AuAg5Pt9 (Cm, No. 8) | r²SCAN (remark: doubtful: it includes the strain energy of another functional's geometry) | alloy formation enthalpy from the R-3m parent compounds Pt3Au2 and Pt3Ag2: -5.654 meV atom⁻¹